First-principles data

compound  symmetry  case  theory  calculated band gap Eg [eV]
Co₂Pd₆Ni(001) surface  #69  film thickness 11.4 Å  PBEsol+DMFT  0.00
TiPdSi(010) surface  #62  film thickness 7.5 Å  DFT (r2SCAN)  0.00
Y₅AuTe₄  -  (001)-oriented film, around 9 Å in thickness, indices relative to the ordered structure's axes, outermost Y exchanged for In  HISS  0.00
RbCaCl3  P4/mbm  (100) surface, 3.7 Å film  WC  4.71
Mg₄Pd₅Au(110) surface  #123  film thickness 6.8 Å  r2SCAN+rVV10  0.00
Bi2S2Te  R3m  sheet, 1 layer  GW (G0W0 from r2SCAN)  1.92
CdSn5Se6  C2/m  (010) surface, 18.8 Å film  DFT (r2SCAN)  0.19
NdTe  -  (001)-oriented film, roughly 10 Å in thickness, outermost Nd sites occupied by Y  PBEsol+SOC  0.00